Task: estimate the PET-OMAD-S (machine-learned potential) result for YHf4Ru5 (#123).
Answer: compression modulus 174 GPa

Task: estimate the evGW0@r²SCAN result for neutral C_i in RbCrC2O6 (#148) (40-atom supercell).
Answer: computed largest energy gap near the Fermi level 5.182 eV and computed HOMO-LUMO gap 5.182 eV

Task: estimate the optB86b-vdW result for MgScPd6 (#123).
Answer: average DOS within approximately ±0.4 eV of the Fermi level 0.846 states/eV per atom

Task: estimate the r²SCAN result for Ta6Ni7 (R-3m).
Answer: average volume per atom 13.6 Å3/atom

Q: What does optPBE-vdW give for Re substituting for Ga in FeCo2Ga (Fm-3m) (1 in 8)?
A: The average DOS within approximately ±0.4 eV of the Fermi level is 0.829 states/eV per atom, the spin polarisation in the vicinity of the Fermi level is -44.65 %, the total magnetization of the cell is 41.63 μ_B and the maximum site-projected spin moment is 2.754 μ_B.

Task: estimate the PET-OMat-S (machine-learned potential) result for neutral V_Ga (site 5 of 6) in InGa6As7 (#8) (42-atom supercell, elemental reference states).
Answer: E_form 2.98 eV

Task: estimate the r²SCAN+SOC result for PtAu2Cu4 (I4/mmm).
Answer: average DOS within approximately ±0.4 eV of the Fermi level 0.325 states/eV per atom

Task: estimate the PET-OMat-S (machine-learned potential) result for Mg2AgGaSe4 (#121).
Answer: E_f -0.85 eV/atom

Q: What does vdW-DF-C09 give for Mn_Cu in AuCuZn2 (#59) (substitution level 1/8) (remark: doubtful: it includes the strain energy of another functional's geometry)?
A: The substitutional energy is 0.58 eV.

Q: What does PET-OMat-S (machine-learned potential) give for Li_Pd in PdAl (#198) (substitution level 1/16)?
A: The substitutional energy is 1.35 eV.

Task: estimate the PBEsol result for neutral H_i in CuFe2S3 (#62) (24-atom supercell, elemental reference states) (remark: doubtful).
Answer: E_form 0.11 eV

Q: What does PBEsol give for the (10-11) surface of Hf2CN4 (P-3m1) (5.7 Å film)?
A: The EA is 2.89 eV.

Task: estimate the PET-OMat-S (machine-learned potential) result for Cs2ZnSnTe2Se2 (#5).
Answer: compression modulus 15 GPa

Task: estimate the MACE-MPA-0 (machine-learned potential) result for Sr2Pd6Cu3Ag (#187).
Answer: compression modulus 87 GPa

Task: estimate the r²SCAN+D3(BJ)-ATM+SOC result for Mg_Al (site 2 of 6) in GaAl6NP6 (#8) (substitution level 1/18) (remark: doubtful).
Answer: substitutional energy 1.38 eV

Q: What does HSE06 give for TaCrGe(10-10) (#189) (5.8 Å thin film)?
A: The magnetization M is 0.55 μ_B/atom.